Within r²SCAN, In6As5P (P31m) (remark: doubtful: the gap is so narrow that the bands may be inverted) is found to have a mean electron mass of 0.02 electron masses.

Within PBEsol, SrCaZnP2 (Cmc2_1) is found to have a mean electron mass of 0.32 electron masses.